First-principles data

Calculations on Ga4Rh5Ti(1 1 0) (P4/mmm, #123) (8.3 Å film) with r2SCAN+D3(BJ)-ATM yield an electron work function of 4.74 eV.
Calculations on Na_Nb (8-fold site) in γ-Nb5Si3 (1 in 20) with HSE06 yield a N(E) within ~0.4 eV of EF of 0.484 states/eV per atom.
With HSE06, we obtain for HgMnF6 (R-3) a calculated largest spacing between adjacent energy levels near the Fermi level of 4.402 eV, a calculated energy gap between occupied and unoccupied states of 4.402 eV and a highest spin moment of any atom of 2.674 μB.
With r²SCAN, we obtain for Pd4MgBa2Sb3 (P-4m2, #115) a unit-cell parameter a of 4.704 Å and a lattice parameter c of 10.85 Å.
With HSE06, we obtain for Ga_In in α′-InAg3 (Pm-3m, #221) (1 in 8) (remark: doubtful) a N(E) within ~0.4 eV of EF of 0.289 states/eV per atom.
With r²SCAN, we obtain for Zn5Ag2Rh(1 0 0) (I4/mmm, #139) (7.8 Å film) an average nearest-neighbour interatomic distance of 2.604 Å, a slab thickness between the outermost nuclei of 6.124 Å and a minimum atomic pair distance r_min of 2.506 Å.
With PBE0-1/3, we obtain for Hg5O4Cl2 (Ibam) a calculated largest spacing between adjacent energy levels near the Fermi level of 2.805 eV and a calculated energy gap between occupied and unoccupied states of 2.805 eV.
With PBEsol, we obtain for neutral Cu_Ir (next to 4 Cu and 8 Ir) in CuIr3 (C2/m, #12) (36-atom cell) a N(E) within ~0.4 eV of EF of 0.948 states/eV per atom.
With PBEsol+D3(BJ), we obtain for Ca3Sn (P63/m) a N(E) within ~0.2 eV of EF of 0.350 states/eV per atom.
With PBEsol, we obtain for In3Hf12Mg (P4/mmm, #123) an E_f of -0.12 eV/atom.
With HSE12, we obtain for AuCs5As2(11-20) (R-3m, #166) (6.1 Å film) an electron affinity χ of 0.98 eV.
With r²SCAN, we obtain for BSi2P (I-42d, #122) (remark: doubtful) an electron effective mass m* of 0.30 mₑ.